HISS predicts that an O vacancy with added 2 H near the interface of orthorhombic Hf0.5Zr0.5O2(100) on amorphous SiO2 (5.7 Å into the amorphous SiO2 from interface 1) (remark: one site in one model; includes a wider rearrangement of the stack; not checked against measurements) has a passivation reaction energy (negative if exothermic) exchanging atoms with H2 molecules (Fermi level at mid-gap of orthorhombic Hf0.5Zr0.5O2) of -2.16 eV.
HSE06 predicts that oxygen interstitial close to the amorphous HfO2/amorphous InGaZn4O7 interface (amorphous InGaZn4O7 layer, 4.0 Å away from interface 2, bonded to 1 oxygen when the charge is +2 and to 4 zinc when it is -2) (remark: one site in one model; this method missed its lab check) has an isotropic O-17 hyperfine coupling of the atom with the most spin (charge state +1) of -57.6 MHz.
r2SCAN with a full core hole predicts that an O atom (neighbours Ga at 1.85 Å (which has 4 O), Ga at 1.91 Å (5 O), Ga at 1.96 Å (5 O); 2.31 Å from the defect) at an O vacancy (charge +2; the missing O was bonded to 4 Ga; nearest metals Ga at 2.1 Å, Ga at 2.2 Å, Ga at 2.3 Å, Ga at 2.5 Å and Ga at 3.4 Å) in non-crystalline Ga2O3 (remark: such values missed their lab check; a learned potential made the glass) has a shift of the onset of the O K-edge absorption (relative to the same atom without the defect) of 0.57 eV and a shift of the centroid of the O K-edge absorption (relative to the same atom without the defect) of -0.07 eV.
PBEsol at r2SCAN's lattice gives C on O's site next to Ge on Al's site in alpha-Al2O3 (space group R-3c) (charge +1, C1 symmetry) a bond length C-Ge (at the defect) of 1.857 Å.
ωB97M-V//ωB97X-D3(BJ) gives the reactant complex (RC) of the protolysis IrClF5(g) + HCl(g) → IrCl2F4(g) + HF(g) (on the quartet potential energy surface) (remark: not checked against measurements; strong spin-orbit coupling is left out) an enthalpy at 298 K relative to the separated reactants of -7.9 kJ/mol.
r2SCAN+rVV10//rev-vdW-DF2 gives Al(C2H5)3 on Al-terminated θ-CuAl2(001) at an hfac precoverage of 2.2 per nm² (1.83 nm² cell, hfac: hexafluoroacetylacetonate) (remark: the same calculation in rev-vdW-DF2 missed its lab check on clean surfaces; the layer rearranges into a lower form than its reference; the search may have missed a lower arrangement of the layer) an adsorption energy (negative if bound) of -0.76 eV.
PBEsol predicts that the band of the Mo-O stretch of O bonded to Mo and three Ti (mixed with the symmetric Ti-O stretch of O bonded to Mo and three Ti; one mode per cell) at the reacting site after the step O-H* + MoO2Cl2 → O-MoO2Cl* + HCl on TiN(111) with a full layer of O where the next N would be and H on 1/3 of those O (0.9 nm² per periodic cell) (remark: not checked against measurements; an idealized termination; the product may have lower forms) has an infrared intensity (per cell, field normal to the surface) of 0.3 km/mol.
LAK on r2SCAN geometries predicts that an O atom (bonded to 2 Ga and 1 Zn; 3.94 Å from the defect) at an O vacancy (charge +2; the missing O was bonded to 2 Ga and 1 Zn; nearest metals Zn at 1.8 Å, Ga at 2.1 Å, Ga at 2.6 Å, Zn at 3.0 Å and Ga at 3.3 Å) in amorphous gallium zinc oxide with an atomic Ga:Zn ratio of 2:1 (remark: such values missed their lab check; a learned potential made the glass) has a quadrupole coupling C_Q of ¹⁷O of 3.76 MHz.
rev-vdW-DF2 gives the surface reaction CCHCHCHCCHCHC_ads → CCHCHCCCHCHC_ads + H_ads on single-crystal Pt(111) (remark: not checked against measurements) a reaction energy (each species adsorbed separately) of 0.01 eV.
HSE06 gives Ti on the Al site complexed with interstitial H in wurtzite AlN (charge +1, spin 1/2, about Cs symmetry, nucleus: Al with 4 N at 1.87 to 1.89 Å, 3.16 Å from the atom with the most spin, mean of 2 alike) (remark: this charge is never the stable one; the isotropic part lacks core polarization) a principal ²⁷Al hyperfine value (smallest in size) of 10.6 MHz, a principal ²⁷Al hyperfine value (middle in size) of 11.1 MHz and a principal ²⁷Al hyperfine value (largest in size) of 14.0 MHz.
r2SCAN gives the F-O pair (F off-centre on a vacant Ru site and interstitial O) in Ru (space group P63/mmc) (96-site supercell, 3.36 Å apart, sharing no host neighbours, F beside 3 Ru, O beside 4 Ru) a shortest O-Ru distance of 1.89 Å.
harmonic transition-state theory on rev-vdW-DF2 predicts that the surface reaction RuF5* + Al* ⟶ RuF4* + AlF* over Al-terminated RuAl(100) with 14.9 nm⁻² of preadsorbed Al (slab cell with a surface area of 1.07 nm²) (remark: this method missed its lab check on clean surfaces' barriers; the surface itself rearranges; it may split as it lands; the layer is metastable; the barrier may be too low, as DFT didn't follow the whole path; may be too fast, as any rise to the separated fragments isn't counted; further bonds break past the saddle) has a log10 of the forward rate constant in s⁻¹ (200 °C, per site at unit coverages) of 9.5, a log10 of the forward rate constant in s⁻¹ (300 °C, per site at unit coverages) of 10.2 and a log10 of the forward rate constant in s⁻¹ (400 °C, per site at unit coverages) of 10.7.
HSE06 predicts that Y on La's site next to Y on La's site in hexagonal La2O3 (space group P-3m1) (charge -1, spin 1/2, about C1 symmetry, nucleus: La with 7 O at 2.31 to 2.74 Å, 3.97 Å from the atom with the most spin) (remark: the defect's images may have set the spin's place; the isotropic part lacks core polarization) has an isotropic ¹³⁹La hyperfine coupling a of 15.4 MHz and an axial ¹³⁹La hyperfine coupling b (A∥ = a + 2b) of 0.36 MHz.
r2SCAN with a full core hole gives an O atom (neighbours Ga at 1.97 Å (which has 5 O), In at 2.15 Å (5 O), Ga at 2.15 Å (6 O), In at 2.28 Å (6 O)) in amorphous indium gallium oxide with an atomic In:Ga ratio of 1:2 (non-defective cell, melt-quench realization 1, spectrum broadened by 1 eV, photon energies calibrated using the experimental ZnO peak) (remark: such values missed their lab check; a learned potential made the glass) an onset of the O K-edge absorption (where the cross-section reaches 0.25 Mb) of 532.20 eV, a centroid of the O K-edge absorption (over 528 to 548 eV) of 538.13 eV, a peak energy of the O K-edge absorption (1st of 4 peaks) of 534.0 eV, a peak energy of the O K-edge absorption (2nd of 4 peaks) of 535.5 eV, a peak energy of the O K-edge absorption (3rd of 4 peaks) of 539.4 eV and a peak energy of the O K-edge absorption (4th of 4 peaks) of 542.4 eV.
HSE06 predicts that the V_N + 2H defect close to the Al2O3/GaN(0001) interface (Al2O3/GaN interface 1, gallium-polar (0001) orientation of the GaN, 4.1 Å into the GaN) (remark: one site in one model; not checked against measurements) has a binding energy (positive if bound) relative to 2 separate atoms of interstitial H 5.1 Å into the GaN (Fermi level at the VBM of GaN) of -0.95 eV, a binding energy (positive if bound) relative to 2 separate atoms of interstitial H 5.1 Å into the GaN (Fermi level at mid-gap of GaN) of 1.42 eV and a binding energy (positive if bound) relative to 2 separate atoms of interstitial H 5.1 Å into the GaN (Fermi level at the CBM of GaN) of 2.92 eV.
PBEsol gives the band of the P-H stretch of PH bonded to Ga, In and P (one mode per cell) at the reacting site before the step Zn(CH3)2(g) + H* → ZnCH3* + CH4(g) (at a surface P atom; with one H on each dimer) on H-covered In0.5Ga0.5P(001) (2×2) (1.3 nm² per periodic cell) a harmonic wavenumber of 2325 cm-1.
ωB97M(2) with measured sublimation enthalpies and rev-vdW-DF2's formation energy of the solid predicts that the reaction Co(iPr-dad)2(g) + 8 SiH2I2(g) → CoSi2(s) + 2 CH3CCH(g) + 3 C2H4(g) + 6 SiI2(g) + 4 HCN(g) + 10 H2(g) + 4 HI(g) (iPr-dad: 1,4-diisopropyl-1,4-diazabutadiene) (remark: the same calculation in ωB97M-V missed its lab check) has a reaction enthalpy at 298 K of 21.02 eV.
r2SCAN+rVV10 predicts that Zn-doped tetragonal (P42/nmc) Hf0.5Zr0.5O2 with Zn on 3.12% of cation sites and compensating vacancies on 1.56% of O sites (lattice-matched to the polar phase's (001) plane under -2% biaxial strain, own minimum-energy orientation, cation disorder from a single Zr16Hf15ZnO63 SQS) (remark: this method missed its lab check) has an energy relative to the polar Pca21 film of 27.2 meV per formula unit.
PBEsol on HSE06 geometries gives Mn on the Ga site complexed with Si on the Ga site in α-GaN (charge +1, spin 2, about Cs symmetry, nucleus: Ga with 4 N at 1.94 to 1.95 Å, 3.2 Å from the atom with the most spin, mean of 2 alike) a net spin on the atom (in its Voronoi cell) of 0.014 electrons.
rev-vdW-DF2 gives the B penetration TS at ScSi(010) (Sc-terminated) (axes c < a < b, 1.7 B atoms/nm², between its most stable site up to 2.15 Å deep and that 2.15 to 4.3 Å deep) (remark: run without spin, though it may be magnetic; the saddle leads to a state with a displaced host atom) a height of B above the clean surface's top atoms of -2.27 Å, a distance from B to the nearest Si of 1.92 Å, a distance from B to the nearest Sc of 2.24 Å and a Bader charge of B of -1.98 e.
PBEsol on r2SCAN+rVV10 geometries predicts that the Ruddlesden-Popper phase Ca5Sn4O13 (Cmc2_1, fully optimized at zero pressure, axes referred to the Ruddlesden-Popper aristotype, a ≤ b) (remark: not checked against measurements) has a mean Born effective charge of O along a of -2.23 e, a mean Born effective charge of O along b of -2.23 e and a mean Born effective charge of O along c of -2.16 e.
rev-vdW-DF2 predicts that the band of the antisymmetric Si-N stretch of NH bonded to two Si (one mode per cell) at the reacting site before the step Mo(CO)6 → Mo(CO)5* + CO on β-Si3N4(0001) surface terminated with 6.0 NH2 and 6.0 NH per nm² (1.5 nm² per periodic cell) has a mean length of the stretching bonds of 1.718 Å.
RPBE//r2SCAN+rVV10 predicts that initially bare Au(100), after adsorbing 8.9 I per nm² (1.34 nm² cell) (remark: a rebuilt layer, which a real surface needn't reach; r2SCAN+rVV10 missed its lab check on level shifts) has a work function of 5.67 eV and a change in work function from the unmodified surface of 0.82 eV.
HSE06 gives interstitial Be in diamond cubic Si (space group Fd-3m) (charge +1, spin 1/2, about D3d symmetry, nucleus: Si with 4 Si at 2.35 to 2.36 Å, 5.92 Å from the atom with the most spin, mean of 2 alike) a net spin on the atom (in its Voronoi cell) of 0.007 electrons, a net s spin on the atom (in its PAW sphere) of 0.001 electrons and a net p spin on the atom (in its PAW sphere) of 0.002 electrons.